We ran SevenNet-0 (machine-learned potential) on K2RbBiI6 in No. 225 and found that its minimum optical phonon frequency ω$_{min}$ at the Γ point (imaginary modes negative) is -28.47 cm^-1.

We ran Stillinger-Weber (force field) on ordered Cd$_{0.5}$Zn$_{0.5}$Se$_{0.5}$Te$_{0.5}$ in #119 and found that its ΔE vs. Pmm2 order is 3.628 meV per atom.

We ran DFT-PBE on WMo3N4 in P-3m1 (-2% biaxial strain in the (0001) plane) and found that its cell parameter a is 2.800 Å, its cell length c is 11.59 Å, its theoretical density is 11.13 g/cm3, its mean NN distance is 2.154 Å, its smallest first-neighbour distance of nitrogen is 2.133 Å and its d$_{max}$ from N to its first coordination shell is 2.203 Å.

We ran WC on CsCl-type CsBr in Pm-3m and found that its B$_{0}$ is 17 GPa. When CsBr (Pm-3m) is measured, the bulk modulus is 16.7 GPa.

When Ta$_{3}$TiVC$_{5}$ in #107 is calculated with AM05, the electronic density of states near the Fermi level (within about 0.2 eV) is 0.401 states/eV per atom.

When AuCrO2 in C2/m is calculated with DFT (LDA), the maximum spin magnetic moment on a single atom is 2.612 Bohr magnetons.

We ran DFT-PBEsol on ordered Ge$_{1.5}$Si$_{1.5}$N$_{4}$ in #6 (under biaxial strain of +1.5% in the (100) plane, other dimensions fixed) and found that its average electron effective mass is 0.36 m₀.

We ran SevenNet-l3i5 (machine-learned potential) on TiV$_{2}$NbO$_{8}$ in #47 (under uniaxial strain of +1.6% in the [100] direction) and found that its cell volume per atom is 11.1 A^3/atom.

We ran DFT (r2SCAN) on GaCuSiO4 in I2_12_12_1 (at 3 gigapascals) and found that its cell parameter a is 6.638 Å, its b-axis lattice constant is 6.770 Å, its cell length c is 6.887 Å, its theoretical density is 4.836 g/cm3 and its mean NN distance is 1.712 Å.

When an ultrathin sheet of PbSnBr$_{4}$ is calculated with SCAN, the electron affinity is 4.34 eV.

We ran DFT (LDA) on BAs in P63/mmc (+4.5% uniaxial strain along [11-20], other dimensions held) and found that its strain energy is 36.85 meV per atom and its uniaxial stress (tension positive) is 14.20 GPa.

When NiFe in P-6m2 is calculated with SCAN, the calculated electronic band gap is 0.00 eV.